Simulation summary

| crystal | space group | system | theory | remark | result |
|---|---|---|---|---|---|
| La6P5S | C2/m | - | PBEsol | without LO-TO splitting | maximum zone-center phonon frequency (no LO-TO splitting) 273 cm^-1 |
| Nb2WMo | P4/mmm | - | r2SCAN | - | lattice parameter a 3.222 angstrom; c-axis length 6.448 angstrom |
| Cu2AgTaSSe3 | Cm | - | PBEsol | - | conduction-band effective mass 1.00 mₑ |
| (110) TiTaIr2 surface | P4/mmm | 6.1 Å slab | HSE06 | - | density of states within about 0.2 eV of the Fermi energy 0.640 states/eV per atom |
| (11-20) CaPdCuGa surface | R3m | 8.6 Å slab | r2SCAN+SOC | doubtful | density of states within about 0.2 eV of the Fermi energy 0.451 states/eV per atom |
| (110) V4MoIr5 surface | P4/mmm | 3.9 Å slab | PBEsol | - | γ_surf 3.3 J m-2 |
| lanthanum platinum borocarbide (LaPt2B2C) | I4/mmm | phosphorus incorporated on the carbon sublattice, 1 out of 5 | HSE06 | - | substitutional energy 0.7 eV |
| BaAg4As2 | P4_2/mnm | sulfur incorporated on the arsenic sublattice, 1 out of 8 | PET-OMat-S (machine-learned potential) | - | substitutional energy -0.6 eV |
| Zr2WTi2C5 | R3m | aluminum incorporated on the zirconium sublattice (site 1 of 2), 1 out of 8 | PBEsol | - | density of states within about 0.4 eV of the Fermi energy 0.244 states/eV per atom |
| Sr6Rh2Ag | P-31m | Pd substituting for Rh, 25% Pd | SOGGA | - | density of states within about 0.4 eV of the Fermi energy 0.587 states/eV per atom |
| GeAl2O4 | Ama2 | neutral aluminum-on-germanium antisite defect, 42 atoms per supercell | LDA | - | total spin moment per cell 1 μ_B; maximum local spin moment 0.860 μ_B |
| Co2HfSi2 | I4/mmm | - | r2SCAN | - | lattice parameter a 3.699 angstrom; c-axis length 9.552 angstrom |
| Cu11Ga3 | Pm | indium incorporated on the gallium sublattice (site 1 of 2), 1 out of 6 | PET-MAD-S 1.6 (machine-learned potential) | - | substitutional energy 0.6 eV |
| (100) VNi8 surface | I4/mmm | 11.1 Å slab | r2SCAN | doubtful | work function φ 4.6 eV |
| K2Ti2O5 | C2/m | (010) surface, 7.5 Å film | vdW-DF3-opt1 | doubtful: it includes the strain energy of another functional's geometry | γ_surf 0.7 J m-2 |
| Ga2GeTe | I-42d | (110) surface, 8.4 Å film | HSE06 | - | theoretical electronic band gap 1.2 eV |